First-principles data

According to DFT-HSE06, ThHf2O6 (C2/m) has a net magnetic moment μ of 0.00 Bohr magnetons per atom.
At the DFT-r2SCAN level, Ca2Y4NiGaGe4 (P21/m) shows a net magnetic moment μ of 0.08 Bohr magnetons per atom.